First-principles data

(1 0 0) In₅P₄As surface in I4̄, tetragonal, 14.0 Å slab by PET-OMat-S (machine-learned potential) -> γ_surf 0.73 J m-2